Computed values

MoBO3 [P63/mmc, no. 194] was studied in HSE, where its ΔHf equals -2.0 eV per atom.
Within r2SCAN+rVV10, ordered Mg0.75Zn0.25O [Pm-3m, no. 221] is found to have a ΔHf of -2.7 eV per atom.
Within r²SCAN, Sc3C4 [P4/mmm, no. 123] is found to have a ΔHf of -0.6 eV per atom.
Within GGA-PBEsol, PaGeSb [P4/nmm, no. 129] is found to have a ΔHf of -0.5 eV per atom.